Calculations on aluminum arsenide (AlAs) (F-43m) ((001)[100] shear loading, all other σij = 0) with r²SCAN yield a separation of the aluminum–arsenic neighbours most extended by the load when sheared to 0% strain of 2.457 Å, a separation of the aluminum–arsenic neighbours most extended by the load when sheared to 1.4% strain of 2.463 Å, a separation of the aluminum–arsenic neighbours most extended by the load when sheared to 3.5% strain of 2.470 Å, a separation of the aluminum–arsenic neighbours most extended by the load when sheared to 7% strain of 2.485 Å, a separation of the aluminum–arsenic neighbours most extended by the load when sheared to 10.5% strain of 2.501 Å and a separation of the aluminum–arsenic neighbours most extended by the load when sheared to 14% strain of 2.518 Å.